DFT results

We ran rev-vdW-DF2//r²SCAN+rVV10 on the reaction H2O(g) → O(surface) + H2(g) on initially clean NiSi(010) (Pnma setting, b the shortest axis) after adsorption of 0.9 O/nm² (1.13 nm² cell) (remark: not checked against measurements; a rebuilt layer, which a real surface needn't reach; the starting surface has a lower form) and found that its mean energy change of the reaction on going from zero to this coverage is -1.11 eV. When the reaction O-H* + ZnEt2 → O-ZnEt* + C2H6 (first ligand exchange) on GaN(0001), with OH on three in four of the top Ga atoms and H2O on the rest (1.05 nm² cell) is calculated with ωB97M-V//r²SCAN+rVV10 (remark: not checked against measurements; the polar slab has an unscreened field), the adsorption energy before reaction (negative if bound) is -0.60 eV. We ran r²SCAN+rVV10 + harmonic transition-state theory on a single O vacancy near where noncrystalline Al2O3 meets the (001) face of SnO (7.6 Å into the SnO from interface 1, total charge +1, reaction: H in the O vacancy → the vacancy + H on a nearby anion) (remark: one path at one site in one model; only H's modes are counted; no tunnelling; not checked against measurements) and found that its KIE (k_H/k_D) of the forward reaction at 125 °C is 1.4, its KIE (k_H/k_D) of the forward reaction at 400 °C is 1.4, its reverse H/D kinetic isotope effect at 125 °C is 5.1 and its reverse H/D kinetic isotope effect at 400 °C is 2.7. When a C atom (in C12H33HfN4; bonded to 3 H and N; C-N 1.47 Å) of reacted Hf(NEtMe)4 (turned into C12H33HfN4 (with H from the slab, on Hf and O)) on HfO2(-111) (monoclinic, hydroxylated, 2.3 terminal OH + 2.3 bridging OH + 2.3 H2O per nm²) (coverage 0.76 per nm²) is calculated with HSE06 ΔSCF on r²SCAN+rVV10 geometries (remark: its lab check passed, but had no case like this; other products may be lower), the binding energy E_b of the carbon 1s level with respect to the vacuum level of the surface without adsorbates (calibrated to one measured line) is 290.81 eV. When an O atom (bonded to 2 Ga and 1 Zn at 1.84 to 1.93 Å) in amorphous In-Ga-Zn oxide (In:Ga:Zn = 1:4:1) (defect-free, quenched sample 4) is calculated with r²SCAN with semicore states (remark: such values missed their lab check; a learned potential made the glass), the ¹⁷O quadrupolar coupling constant C_Q is 5.14 MHz. We ran RPBE//rev-vdW-DF2 on the surface reaction CH2CC_ads → CH2_ads + C2_ads on NiAl(100), Al termination (remark: not checked against measurements) and found that its energy change of the surface reaction, each species adsorbed on its own is 0.11 eV. We ran HSE06 on Al substituting for Si neighboring vanadium substituting for Si in 4H-SiC (4H polytype, charge -1, spin 1/2, on the hexagonal site of Si and the quasi-cubic site of Si, about Cs symmetry, nucleus: C with 2 Si at 1.84 Å, 1 V at 1.92 Å and 1 Al at 2.00 Å, 1.92 Å from the atom with the most spin) and found that its ¹³C hyperfine A-tensor eigenvalue closest to zero is -20.7 MHz, its ¹³C hyperfine tensor eigenvalue with the second-largest absolute value is -20.7 MHz, its largest-magnitude principal component of the carbon-13 HFC tensor is -27.1 MHz and its core polarisation term of the ¹³C isotropic HFCC is 4.72 MHz. We ran RPBE on r²SCAN geometries on Na diffusion by exchange with a vacancy in ZrC (space group Fm-3m) (on Zr's site, paired with a vacancy of Zr, rich limits set by the pure elements or spontaneous vacancies, ignoring other compounds) (remark: the same calculation in r2SCAN missed its lab check; diffusion in real samples may be far faster) and found that its Zr-rich activation energy for diffusion via equilibrium vacancies is 8.91 eV and its C-rich activation energy for diffusion via equilibrium vacancies is 8.03 eV. When the point defect Bi_Nb in Nb2N (space group P-31m) is calculated with r2SCAN, the Bi Bader charge is -0.07 e, the Bi magnetic moment is 0 μ_B, the relaxation volume ΔV_rel is 8.7 Å^3, the d_min(Bi-N) is 2.39 Å and the d_min(Bi-Nb) is 2.93 Å. We ran r²SCAN+rVV10 on the reaction O-In(acac)2* + H2O → O-In(OH)(acac)* + Hacac (co-reactant's ligand exchange; following O-H* + In(acac)3 → O-In(acac)2* + Hacac; the grafted In is bonded to one O and one OH of the surface) on hydroxylated rutile-SnO2(110) carrying 4.7 terminal OH nm⁻² and 4.7 bridging OH nm⁻² (1.29 nm² cell) (remark: this method missed its lab check on barriers; a higher saddle may lie on the way; sensitive to the slab's thickness) and found that its activation energy with respect to the adsorbed reactant is 0.64 eV and its saddle-point energy relative to the separated reactants is -0.15 eV. We ran r2SCAN on missing oxygen atom in amorphous In-Al-Zn oxide with In, Al and Zn in the atomic ratio 3:1:2 (remark: a learned potential made the glass; not checked against measurements) and found that its σ_sites of the minimum single-hop vacancy hopping barrier, q = +2 is 0.21 eV. When the reaction 5 Ti(N(CH3)2)4(g) + 4 SiCl4(g) → Ti5Si4(s) + 20 CH3NCH2(g) + 2 H2(g) + 16 HCl(g) is calculated with RPBE//rev-vdW-DF2 (remark: this method missed its lab check, putting depositions too far uphill), the ΔE_elec of reaction is 31.80 eV, the Gibbs reaction energy at 200 °C, all gases at 1 bar each is 8.40 eV, the Gibbs reaction energy at 300 °C, all gases at 1 bar each is 4.22 eV and the Gibbs reaction energy at 400 °C, all gases at 1 bar each is 0.02 eV.